hybrid DFT (HSE06) run on m-HfO2, interstitial tantalum, net spin 0 μB at charge +5 and 1 μB at charge +4 (remark: the same atoms are lower as another defect; an unsure charge correction; the host also self-traps holes; such values missed their lab check) finished: PL FWHM (0 K, hole capture, initial charge +4) = 0.50 eV
PBE0-D3(BJ)//ωB97X-D3(BJ) run on gaseous PtBr4, name: platinum tetrabromide (remark: the singlet is spin-contaminated, so the true gap is probably about twice this; a ground state's spin is unsure) finished: singlet–triplet electronic energy gap (ES − ET) = 0.12 eV
RPBE + transition-state theory with r2SCAN vibrations run on CoSi (P2_13), 0.2 at.% excess Si (remark: the same calculation in r2SCAN missed its lab check on diffusion in compounds; a lower path may exist) finished: activation energy for net-transport (not tracer) diffusion of Co at 300 °C = 3.05 eV, log₁₀ of the Co diffusivity for net mass transport (not the tracer diffusivity) in cm²/s at 100 °C = -43.7, log₁₀ of the Co diffusivity for net mass transport (not the tracer diffusivity) in cm²/s at 300 °C = -29.3, log₁₀ of the Co diffusivity for net mass transport (not the tracer diffusivity) in cm²/s at 400 °C = -25.3
rev-vdW-DF2 with spin-orbit coupling run on a 5-layer stack of BN in Ab Bc Ab Bc Ab stacking, sites lettered from the bottom, anions in capitals (remark: not checked against measurements) finished: valence band edge Ev(K) relative to the vacuum above the top surface = -6.036 eV, projected weight of the highest-energy valence band state on layer 1 from the bottom = 48 %, projected weight of the highest-energy valence band state on layer 2 from the bottom = 0.00 %, projected weight of the highest-energy valence band state on layer 3 from the bottom = 4 %, projected weight of the highest-energy valence band state on layer 4 from the bottom = 0.00 %, projected weight of the highest-energy valence band state on layer 5 from the bottom = 48 %
transition-state theory on optB88-vdW//r2SCAN+rVV10 run on bare Cu(111), reaction MoCp2H2 → MoH2(C5H5)* + C5H5* (MoCp2H2 = bis(cyclopentadienyl)dihydridomolybdenum), 0.88 nm² cell, gas at 10 Pa (remark: r2SCAN+rVV10 missed its lab check on sticking probabilities; a higher saddle may lie on the way; the product can fall back, so it assumes a further step that takes 1 s; the saddle covers only part of the step; with estimated vibrations) finished: log10(net TOF / s⁻¹) at 150 °C, without competing reactions = -5.7, log10(net TOF / s⁻¹) at 250 °C, without competing reactions = -6.2, log10(net TOF / s⁻¹) at 350 °C, without competing reactions = -7.4, log10(net TOF / s⁻¹) at 450 °C, without competing reactions = -8.2
hybrid DFT (HSE06) run on ZnGaInO4 (P2/m), oxygen–zinc divacancy (V_O–V_Zn), with its cations ordered, on the O site with 2 Ga + 2 Zn neighbours at a mean 1.99 Å, net spin 0 μB at charge +2 and 1 μB at charge +1, in a metastable form at charge +2 (remark: may be a broken-symmetry spin state; one charge is never the lowest (negative U); from an extrapolated curve; such values missed their lab check) finished: structural relaxation energy of the q = +2 state from the atomic positions of the q = +1 state = 1.27 eV, Huang–Rhys factor in charge state +2, starting from the geometry of charge state +1 = 47
PBE0-D3(BJ)//ωB97X-D3(BJ) run on gaseous Se(OH)⁺, triplet, cation of: hydroxoselenium (remark: the singlet is spin-contaminated, so the true gap is probably about twice this) finished: singlet–triplet electronic energy gap (ES − ET) = 0.30 eV
PBE0-D3(BJ)//ωB97X-D3(BJ) run on reaction CH2OH(g) + e⁻ → HCHO(g) + H⁻(g), parent molecule: hydroxymethyl radical (remark: not checked against measurements) finished: thermochemical onset at 0 K = 0.77 eV